Simulation summary

compound & space group & system & theory & result \\
\hline
PdRb$_2$Se$_2$ & Immm & - & r2SCAN & unit cell dimension a 3.806 Å; b 7.666 Å; c 10.15 Å \\
Sn$_2$As$_2$Se$_5$ & P-3m1 & Bi$_{\mathrm{Se}}$ defect (next to 3 As), substituted fraction x = 1/20 & r²SCAN+rVV10 & unit cell dimension a 3.980 Å; average bond length at the dopant site (3 nearest neighbors) 2.874 Å \\
Sc$_2$Ba$_2$O$_5$ & Pbam & S$_{\mathrm{O}}$ defect (site 2 of 3), substituted fraction x = 1/20 & HSE06 & unit cell dimension a 5.975 Å; b 11.75 Å; c 4.139 Å; average bond length at the dopant site (2 nearest neighbors) 2.416 Å; relative change in mean atomic volume 3.690 % \\
PtTiO$_4$ & I4$_1$md & N$_{\mathrm{O}}$ defect (next to 2 Pt and 1 Ti), substituted fraction x = 1/24 & r2SCAN & unit cell dimension a 6.502 Å; c 6.095 Å; average bond length at the dopant site (3 nearest neighbors) 2.003 Å; relative change in mean atomic volume 0.303 % \\
Zn$_2$HgSTe$_2$ & P3m1 & Ga$_{\mathrm{Zn}}$ defect (next to 4 Te), substituted fraction x = 1/8 & r2SCAN & unit cell dimension a 4.259 Å; c 10.65 Å; average bond length at the dopant site (4 nearest neighbors) 2.683 Å; relative change in mean atomic volume 0.391 % \\
Al$_4$Ni$_3$Rh & P4/mmm & Cu$_{\mathrm{Ni}}$ defect (site 1 of 2), substituted fraction x = 1/12 & r2SCAN & unit cell dimension a 5.792 Å; c 2.917 Å; average bond length at the dopant site (8 nearest neighbors) 2.498 Å; relative change in mean atomic volume 0.543 % \\
Rh3Zn & P63/mmc & - & r2SCAN & unit cell dimension a 5.361 Å; c 4.387 Å \\
MoCu$_2$Te$_4$ & P-42m & - & r²SCAN+rVV10 & unit cell dimension a 5.743 Å; c 5.989 Å; calculated density 6.166 g/cc; avg. NN distance r$_{NN}$ 2.565 Å; mean bond length at the Cu site for 6-fold coordination 2.667 Å \\